compound, system, method, remark, result
amorphous SiO2 surface with 4.1 OH groups per nm², "band of the Si-O stretch of OH bonded to Si (mixed with the motion of the slab's own bonds; bend of OH bonded to Si; one mode per cell) at the reacting site after the step O-H* + Si2Cl6 → O-Si(SiCl3)Cl2* + HCl (SiCl3 = trichlorosilyl), 1.5 nm² supercell", PBEsol, "not checked against measurements; one small patch, and a learned potential made the glass; the product may have lower forms; less sure, as it couples to atoms that were held", IR intensity per cell with the field normal to the surface 0.3 km/mol
(2×1) reconstruction of clean Si(001), "band of the rock of AsH2 bonded to Si (one mode per cell) at the reacting site after the step AsH3(g) → AsH2* + H* (at neighbouring atoms of two dimers in one row (bare Si and bare Ge)), 2.4 nm² supercell", rev-vdW-DF2, not checked against measurements; the product may have lower forms, IR intensity per cell with the field normal to the surface 2.3 km/mol
β-Si3N4(0001) with 6.0 NH2/nm² and 6.0 NH/nm², "band of the symmetric N-H stretch of NH2 bonded to Si (one mode per cell) at the reacting site before the step N-MoF5* + NH3 → N-MoF4(NH2)* + HF (earlier: MoF6 binds at N-H and loses F as HF; one surface proton had also moved), 1.5 nm² supercell", r²SCAN+rVV10, not checked against measurements, IR intensity per cell with the field normal to the surface 5.5 km/mol
hydroxyl-terminated monoclinic HfO2(-111) with 2.3 terminal and 2.3 bridged OH per nm², "band of the antisymmetric Hf-O stretch of O bonded to two Hf (mixed with the skeletal bend at Hf bonded to seven O; one mode per cell) at the reacting site after the step O-H* + Hf(OMe)4 → O-Hf(OMe)3* + MeOH, 1.3 nm² supercell", r²SCAN+rVV10, not checked against measurements; the product may have lower forms, IR intensity per cell with the field normal to the surface 77 km/mol
"dimerized Ge(100) slab (2×1 reconstruction, one terminal H per dimer atom)", "band of the symmetric C-H stretch of CH3 bonded to N (mixed with the C-H stretch of CH2 bonded to C and N; the higher in wavenumber of 2 such; one mode per cell) at the reacting site after the step Ge-H* + Hf(NEtMe)4 → Ge-Hf(NEtMe)3* + HNEtMe, 1.3 nm² supercell", r²SCAN+rVV10, "not checked against measurements; this method's intensities are noisy on Si and Ge, and weak ones by twofold or more; the product may have lower forms", IR intensity per cell with the field normal to the surface 0.0 km/mol
hydroxylated α-Al2O3(0001) slab bearing 15.3 bridging OH per square nanometer of surface, "band of the bend of OH bonded to two Al (the highest in wavenumber of 4 such; one mode per cell) at the reacting site before the step O-H* + SiMe3Cl → O-SiMe3* + HCl, 1.4 nm² supercell", PBEsol, "not checked against measurements; rough, from few k-points", "infrared band strength per cell, summed over the two in-plane axes 83 km/mol"
AlN(10-10) surface with each top-layer Al capped by one NH2 and each top-layer N by one H, "band of the rock of CH3 bonded to N (the highest in wavenumber of 3 such; 3 modes per cell) at the reacting site after the step N-H* + Hf(NMe2)4 → N-Hf(NMe2)3* + HNMe2, 0.9 nm² supercell", PBEsol, "not checked against measurements; the product may have lower forms; rough, from few k-points", "infrared band strength per cell, summed over the two in-plane axes 170 km/mol"